Computed values

Cs3MgH5 [I4/mcm, No. 140], Sb(Mg) defect, 1-in-4 replacement | r2SCAN meta-GGA | calculated maximum bandgap in the neighbourhood of the Fermi energy 1.163 eV | calculated energy gap between occupied and unoccupied states 0.665 eV